Calculated properties

| formula | method | remark | adsorption energy from the free atom, once it has entered or rearranged the surface [eV] |
|---|---|---|---|
| isolated Ni adatom on Cu(110) under 1.5% biaxial tensile strain | r²SCAN+rVV10 | this method missed its lab check on metal adatoms; one such structure, met by chance | -4.002 |